Task: estimate the r2SCAN meta-GGA result for Ho2Au (Pnma).
Answer: worst-axis resistivity scaling figure of merit ρ0 × λ 28.5 ×10⁻¹⁶ Ω m²

Task: estimate the r2SCAN+rVV10 result for Pd2SbTe2 (P63/mmc).
Answer: ε″ (interband, 3 eV) 9.6 and ε″ (interband, 5 eV) 4.5

Q: What does r2SCAN meta-GGA give for RhCu5Zn6 (Cmmm)?
A: The spectral width of the hyperbolic regime is 0.00 eV and the mean ε2 over 800–2500 nm (interband only, no Drude term) is 46.

Task: estimate the r2SCAN meta-GGA result for Cu6AuAl (P-6m2).
Answer: colour parameter L* 88, a* (CIELAB colour) 1, CIELAB yellow-blue coordinate b* 8 and chroma (C*ab) 9

Task: estimate the r2SCAN meta-GGA result for IrPt2Zn3 (Cmmm).
Answer: calculated E_gap 0.0 eV

Q: What does r2SCAN+rVV10 give for PtAu2Bi6 (P-31m)?
A: The Bi 6p electron count per atom (filled states) is 3.2 and the centroid of the occupied Bi 6p PDOS (EF = 0) is -3.01 eV.

Q: What does r2SCAN shifted to the HSE06 gap give for SrAs2O6 (P6_3/mcm)?
A: The long-wavelength refractive index is 1.79, the optical dielectric constant is 3.20, the real part of the complex refractive index at 589 nm is 1.81, the long-wavelength birefringence is 0.037, the birefringence at a wavelength of 589 nm is 0.040 and the Abbe no. is 57.

Q: What does r2SCAN meta-GGA give for Rb2MnH6 (Fm-3m)?
A: The formation energy from the elements is -0.2 eV per atom.